rhombohedral Mg2YCu2Ge2 [R-3m] by TM => density of states within about 0.4 eV of the Fermi level 0.212 states/eV per atom